Computed values

the dissociation step *CHCHO → *HCO + *CH on the (100) facet of Rh was studied in rev-vdW-DF2 (remark: not checked against measurements), where its reaction energy (each species adsorbed separately) equals -0.69 eV.

scission of a ring bond in cyclo[C(CH2CH3)(O)CHCCCH]*, yielding CH3CH2C(O)CHCCCH*, on Ir(100) was studied in RPBE//rev-vdW-DF2 (remark: not checked against measurements), where its reaction energy (each species adsorbed separately) equals -0.32 eV.